Calculated properties

Crystal; Space group; Case; Functional; Remark; Result
Mo3Al; Pm-3n, no. 223; V_Mo-V_Al divacancy; r²SCAN + transition-state theory with r²SCAN vibrations; "this method missed its lab check on diffusion in compounds; a lower path may exist"; log10 of the defect diffusion coefficient in cm²/s at 300 °C -16.9
diamond cubic Si; Fd-3m; interstitial Ru, charge +1, spin 1/2, about D2d symmetry, nucleus: Si with 4 Si at 2.35 Å, 5.95 Å from the atom with the most spin, mean of 4 alike; HSE06; the isotropic part lacks core polarization; "²⁹Si HFC A_xx (principal value of smallest magnitude) -3.62 MHz; middle principal silicon-29 HFC value by magnitude -3.72 MHz; silicon-29 hyperfine interaction along the principal axis of strongest coupling -5.72 MHz"
surface reaction RhCl(CO)2* + H* ⟶ Rh(CO)2* + HCl* on the Al/Rh-terminated RhAl(110) slab; -; -; optB88-vdW//rev-vdW-DF2; this method puts whole depositions too far uphill; reaction energy at infinite separation of the adsorbed species 0.72 eV
Cu(111) at a terrace loading of 1.1 F/nm²; -; etch step *CuF + *F → CuF2(g) (the Cu is an adatom, and takes F from the terrace), cell area 0.88 nm²; RPBE//r²SCAN+rVV10; "not checked against measurements; a higher saddle may lie on the way"; "activation barrier 0.21 eV; backward barrier from the adsorbed product state 0.65 eV"